DFT results

intermetallic Mg2Ga2Sn in P4/mbm, 119Sn Mössbauer spectrum by DFT-r2SCAN → δ(Sn) relative to CaSnO3 or SnO2 2.61 mm/s, Mössbauer quadrupole splitting of tin 0.37 mm/s, electric field gradient (EFG) Vzz at tin nuclei -4.45 ×10²¹ V/m², (Vxx − Vyy)/Vzz at the Sn site 0.00
CsK2Au3P2 (cesium potassium gold phosphide) in R-3m by r2SCAN+rVV10 → effective mass of conduction electrons within the a–b plane 0.24 m₀, electron effective mass along [001] 0.46 m₀
BaLaS2 (barium lanthanum sulfide) in P63/mmc by r2SCAN+rVV10 → real relative permittivity (n² − k²) at 633 nm 1.8, imaginary part of the dielectric function at 633 nm 1.8
intermetallic CuAu8 in I4/mmm by DFT-r2SCAN → dNN(Au–Au) 2.81 Å, minimum copper–gold bond distance d_min 2.84 Å
Ca3Co4Ge4 in I-43m by DFT-r2SCAN → average QTAIM charge of Ca 1.36 e, average QTAIM charge of Co -0.32 e, average QTAIM charge of Ge -0.70 e
BeCl2·4H2O in P21/c by r2SCAN+rVV10 → E(VB) − E(VB−1) 0.00 eV
GaCu2GdSr2O7 in Ima2 by r2SCAN+U → absolute value of the nuclear quadrupole coupling constant of gadolinium 212 MHz, highest pure quadrupole resonance frequency of gadolinium 107 MHz, electric field gradient (EFG) Vzz at copper nuclei -10.3 ×10²¹ V/m², (Vxx − Vyy)/Vzz at the Cu site 0.05, absolute value of the nuclear quadrupole coupling constant of copper 55.0 MHz, highest pure quadrupole resonance frequency of copper 27.5 MHz
Na2CrCO7S in P21/m by r2SCAN+U → O 2p electron count per atom (filled states) 4.8, occupied O 2p band centre relative to the VBM -5.51 eV
TaMgTeO6 in P-31c by DFT-r2SCAN → heat of formation -2.1 eV per atom
LaPb6O7Cl in C2/m by r2SCAN+rVV10 → second-order elastic constant C44 16.9 GPa, second-order elastic constant C55 16.0 GPa, second-order elastic constant C66 8.4 GPa, second-order elastic constant C15 -1.0 GPa, second-order elastic constant C25 -0.7 GPa, second-order elastic constant C35 2.5 GPa
RbCu4P2 (rubidium copper phosphide) in R-3m by DFT-r2SCAN → electric field gradient (EFG) Vzz at rubidium nuclei -7.44 ×10²¹ V/m², (Vxx − Vyy)/Vzz at the Rb site 0.00, absolute value of the nuclear quadrupole coupling constant of rubidium 24.0 MHz, highest pure quadrupole resonance frequency of rubidium 12.0 MHz, electric field gradient (EFG) Vzz at phosphorus nuclei -2.87 ×10²¹ V/m², (Vxx − Vyy)/Vzz at the P site 0.00
FeNbMoO6 (iron niobium molybdenum oxide) in P42nm by r2SCAN+U → average QTAIM charge of Fe 1.55 e, average QTAIM charge of Nb 2.89 e, average QTAIM charge of Mo 2.69 e, average QTAIM charge of O -1.19 e
GaVBr4 (gallium vanadium bromide) in C2/m by r2SCAN+U+rVV10 → valence-band separation Ev1 − Ev2 within the VBM spin channel 0.00 eV
Y3Ga4Ge2 (yttrium gallium germanide) in C2/m by DFT-r2SCAN → shear modulus 55.3 GPa, modulus of elasticity in tension 134 GPa, ν 0.21, mass per unit volume 6.14 g/cm³, bulk modulus B 72.5 GPa, universal anisotropic index 0.85
intermetallic BaNi2Ir in R3m by DFT-r2SCAN → electronic DOS at the Fermi energy 0.82 per eV per atom
intermetallic MgInBi in Pnma by r2SCAN+rVV10 → V/N 28 Å³/atom